Calculated properties

InGaZnO4 in P2/m, Au on Ga's site, Ga and Zn ordered in rows, charge 0, atom: O with 1 Ga at 2.03 Å, 2 Zn at 2.03 to 2.04 Å and 1 Au at 2.04 Å, 2.0 Å from the defect by HSE06 ΔSCF on r2SCAN geometries (remark: such values missed their lab check) -> oxygen 1s core-electron binding energy minus its value at the same site in the defect-free lattice 0.61 eV, ΔE_B(O 1s) relative to the perfect-crystal O site average 0.67 eV